{"compound": "Sn₂Au₃Sr₃", "space_group": "Cmcm, #63", "method": "DFT-r2SCAN", "Re εr at 633 nm wavelength": -0.84, "ε″(633 nm)": 16}
{"compound": "Ca3PBr3", "space_group": "I4132", "method": "r2SCAN+rVV10 shifted to the HSE06 gap", "static refractive index n(0)": 2.05, "high-frequency dielectric constant ε∞": 4.22, "refractive index at a wavelength of 589 nm": 2.17, "Abbe number": 11, "direct optical absorption onset E_onset at 1 μm⁻¹ [eV]": 3.01, "calculated offset of the absorption onset above the band gap [eV]": 0.13}
{"compound": "Ni₄ScCa", "space_group": "F4̄3m, #216", "method": "DFT-r2SCAN", "distance between nearest nickel atoms [Å]": 2.46, "shortest Ca–Ni bond length [Å]": 2.89, "shortest Sc–Ni bond length [Å]": 2.89}
{"compound": "Bi₂MgSc₆", "space_group": "P6̄2m, #189", "method": "DFT-r2SCAN", "Bader partial charge averaged over Sc sites [e]": 1.00, "Bader partial charge averaged over Mg sites [e]": -1.81, "Bader partial charge averaged over Bi sites [e]": -2.09}
{"compound": "PtNaCsF₆", "space_group": "P312, #149", "method": "r2SCAN shifted to the HSE06 gap", "direct optical absorption onset E_onset at 1 μm⁻¹ [eV]": 5.13, "calculated offset of the absorption onset above the band gap [eV]": 0.05, "direct optical absorption onset E_onset at 10 μm⁻¹ [eV]": 7.63, "direct optical absorption coefficient α at λ = 589 nm [per μm]": 0.00, "ideal solar conversion efficiency of a 0.5 micron thick PV cell without phonon-assisted absorption [%]": 0.0}
{"compound": "Cu2IrO5", "space_group": "C2/c", "method": "DFT-r2SCAN", "bulk elastic modulus [GPa]": 157}
{"compound": "Tl2In2SnCl6", "space_group": "C2/m", "method": "r2SCAN+rVV10 shifted to the HSE06 gap", "calculated offset of the absorption onset above the band gap [eV]": 0.47, "direct optical absorption onset E_onset at 10 μm⁻¹ [eV]": 3.28, "direct optical absorption coefficient α at λ = 589 nm [per μm]": 0.00, "ideal solar conversion efficiency of a 0.5 micron thick PV cell without phonon-assisted absorption [%]": 3.7}
{"compound": "InMgCa₃", "space_group": "Cmcm, #63", "method": "DFT-r2SCAN", "Im ε_inter at ħω = 3 eV": 7.4, "Im ε_inter at ħω = 5 eV": 2.2}
{"compound": "C₁₂H₈F₁₂I₂N₂", "space_group": "P1̄, #2", "method": "r2SCAN+rVV10", "energy separation ΔE to the next valence band [eV]": 0.00}
{"compound": "SnMg₂Rb₃Br₉", "space_group": "P3̄m1, #164", "method": "r2SCAN+rVV10", "shortest Mg–Br bond length [Å]": 2.64, "shortest Sn–Br bond length [Å]": 2.88, "shortest Rb–Br bond length [Å]": 3.82}
{"compound": "InAu₁₂Cu₃", "space_group": "P4/mmm, #123", "method": "DFT-r2SCAN", "absorption cross section per particle volume (C_abs/V) for a small sphere immersed in water, 400 to 700 nm [μm²/μm³]": 27, "absorption cross section per particle volume (C_abs/V) for a small sphere immersed in water, 700 to 1350 nm [μm²/μm³]": 1.2}
{"compound": "Cr3Fe3SiAs2", "space_group": "P-62m", "method": "DFT-r2SCAN", "remark": "metallic, and in good metals electrons carry most of the heat", "ratio of bulk modulus to shear modulus": 1.71, "longitudinal speed of sound [km/s]": 5.54, "vt [km/s]": 3.18, "average acoustic velocity [km/s]": 3.53, "TD [K]": 444, "lower limit of lattice thermal conductivity [W m-1 K-1]": 1.2}
{"compound": "AlGaMgGe", "space_group": "Pm, #6", "method": "DFT-r2SCAN", "germanium 4s occupation number per atom": 1.6, "DOS-weighted average of E − EF over occupied Ge 4s states [eV]": -8.31, "germanium 4p occupation number per atom": 3.2, "DOS-weighted average of E − EF over occupied Ge 4p states [eV]": -3.18}
{"compound": "Fr2RbZrOF5", "space_group": "I4mm", "method": "DFT-r2SCAN", "Bader volume averaged over Fr sites [Å^3]": 40.5, "Bader volume averaged over Rb sites [Å^3]": 24.3, "Bader volume averaged over Zr sites [Å^3]": 10.2, "Bader volume averaged over O sites [Å^3]": 19.4, "Bader volume averaged over F sites [Å^3]": 16.7}
{"compound": "PdPt2In2", "space_group": "C2/c", "method": "DFT-r2SCAN", "Im ε_inter at ħω = 3 eV": 11, "Im ε_inter at ħω = 5 eV": 7.5}
{"compound": "WZrB₂", "space_group": "Amm2, #38", "method": "DFT-r2SCAN", "E_f [eV per atom]": -0.65}